First-principles data

According to HSE06 hybrid DFT, TaW2Mo4 in I4mm has a density of states within about 0.2 eV of the Fermi level of 0.275 states/eV per atom. According to r2SCAN meta-GGA, Sc$_6$Se$_2$S$_3$ (010) in C2/m (5.5 Å thin film) has a density of states within about 0.2 eV of the Fermi level of 0.861 states/eV per atom. According to r2SCAN meta-GGA, Rh$_4$Pd (001) in Immm (20.2 Å thin film) has a density of states within about 0.2 eV of the Fermi level of 1.663 states/eV per atom. At the LDA+SOC level, Rh$_2$Zn in I4/mmm shows a density of states within about 0.2 eV of the Fermi level of 1.265 states/eV per atom and a mean Fermi velocity of 2.739 10⁵ m/s.